| Formula | Case | Functional | Remark | Binding energy offset of the hafnium 4f7/2 photoemission peak from the substrate's own peak [eV] | Initial-state contribution to the Hf 4f7/2 core-level shift relative to the substrate peak [eV] | Relaxation contribution to the Hf 4f7/2 chemical shift with respect to the substrate peak [eV] |
|---|---|---|---|---|---|---|
| hydroxylated m-HfO2(-111) with terminal and bridging OH coverages of 2.3 and 2.3 nm⁻² | surface Hf atom (bonded to 7 O, and to Cl of the adsorbate; 1.8 Å below the adsorbate-free surface's top heavy atom) beside intact adsorbed ZrCl4, coverage = 0.76/nm2 | r2SCAN ΔSCF on r2SCAN+rVV10 geometries | its lab check passed, but had no case like this; at best metastable, as a reacted form is lower; a bond of the surface opens; less sure for a transition metal in a compound | 0.13 | 0.04 | 0.09 |